Simulation summary

At the DFT-r2SCAN level, monoclinic niobium diarsenide (C2/m) (-1.2% biaxial strain in the (001) plane) shows a strain energy per atom of 5.204 meV atom⁻¹ and an average in-plane stress (σ_xx + σ_yy)/2 (tensile > 0) of -3.724 GPa.
According to CHGNet 0.3.0 (machine-learned potential), trigonal CsScMnI6 (P312) (-1.5% biaxial strain in the (0001) plane) has a strain energy per atom of 0.891 meV atom⁻¹ and an average in-plane stress (σ_xx + σ_yy)/2 (tensile > 0) of -0.197 GPa.
According to MACE-MPA-0 (machine-learned potential), tetragonal LaY3Ag4O4 (I4mm) (+2% biaxial strain in the (100) plane, other dimensions held) has a strain energy per atom of 7.297 meV atom⁻¹ and an average in-plane stress (σ_xx + σ_yy)/2 (tensile > 0) of 2.873 GPa.
According to LDA+SOC, rhombohedral La6UO12 (R-3) (+1.5% biaxial strain in the (0001) plane) has a strain energy per atom of 5.770 meV atom⁻¹ and an average in-plane stress (σ_xx + σ_yy)/2 (tensile > 0) of 3.771 GPa.
According to GFN1-xTB (tight binding), Pb3CdSe4 (P4/mmm) (+2% biaxial strain in the (100) plane) has a strain energy per atom of 7.576 meV atom⁻¹ and an average in-plane stress (σ_xx + σ_yy)/2 (tensile > 0) of 2.266 GPa.
According to DFT-r2SCAN, monoclinic MnNi2 (P21/m) (+3% uniaxial strain along [100]) (remark: doubtful) has a strain energy per atom of 4.184 meV atom⁻¹ and a uniaxial stress (tension positive) of 3.894 GPa.
At the PET-OMat-S (machine-learned potential) level, orthorhombic TaRh5 (Cmmm) (-0.5% biaxial strain in the (010) plane) shows a strain energy per atom of 0.759 meV atom⁻¹ and an average in-plane stress (σ_xx + σ_yy)/2 (tensile > 0) of -1.734 GPa.
At the DFT-r2SCAN level, trigonal La3YLu2O9 (P3m1) (-2% biaxial strain in the (10-10) plane) shows a strain energy per atom of 3.789 meV atom⁻¹ and an average in-plane stress (σ_xx + σ_yy)/2 (tensile > 0) of -1.950 GPa.